Computed values

Formula; Symmetry; System; Functional; Remark; Result
MnPS3 (manganese phosphorus trisulfide); C2/m; neutral H at an interstitial site (H_i), 30-atom cell; vdW-DF; doubtful; "net spin magnetisation per cell 0.014 μ_B; maximum site-projected spin moment 4.294 μ_B"
Pd3CaO4; Pm-3n; -; DFT (PBEsol); -; average DOS within approximately ±0.4 eV of the Fermi level 0.185 states/eV per atom
AlAg(11-20) surface; R-3m; 8.9 Å film; DFT (PBE); -; "average nearest-neighbour interatomic distance 2.753 Å; extent of the slab's atomic coordinates along the surface normal 7.383 Å; minimum distance between any two atoms 2.695 Å"
Ge2Sb2S5; P-3m1; nanosheet, 1 layer; rev-vdW-DF2; -; energy of cleavage 0.31 J/m²